Crystal, Symmetry, Case, Functional, Lowest optical phonon at the zone centre (negative if imaginary) [cm⁻¹]
CdBiSbF8, Cm, on the lattice of MgBiSbF8, HSE06+D3(BJ), 48.82
NiCo2Mo3, P-6m2, same cell size and shape as Mo3Ru2Ni, r2SCAN meta-GGA, -62.92
InCoSi, P21/m, "(010) biaxial strain, ε = +1%", DFT (PBEsol), 106.6
Ba3SiS4O, R3m, -, MACE-MPA-0 (machine-learned potential), 29.44